1. MgScAl6 (space group P4/mmm), -0.5% biaxial strain in the (001) plane: r2SCAN a-axis length 5.765 Å, theoretical density 2.815 g cm⁻³, mean nearest-neighbour distance 2.876 Å, perpendicular strain ε_⊥ along the (001) normal 0.226 %
2. lead cadmium tin telluride (Pb2CdSnTe4) (space group R3m), under 2 GPa pressure: HSE06 a-axis length 4.451 Å, c-axis length 43.21 Å, theoretical density 7.766 g cm⁻³, mean nearest-neighbour distance 3.112 Å, smallest first-neighbour distance of tin 3.123 Å, longest Sn bond length in the first coordination shell 3.131 Å
3. Ga4Al3InAs6Sb2 (space group Cm): HSE06 a-axis length 14.32 Å, b-axis lattice constant 8.272 Å, c-axis length 8.270 Å, theoretical density 4.841 g cm⁻³, mean nearest-neighbour distance 2.505 Å, conventional unit cell angle β 125.2 deg
4. Mg3N2 (space group P-3m1): r2SCAN a-axis length 3.413 Å, c-axis length 5.640 Å, theoretical density 2.945 g cm⁻³, mean nearest-neighbour distance 2.118 Å; vs observed: Mg3N2 (Ia-3): density = 2.71 g/cm³ (specific gravity)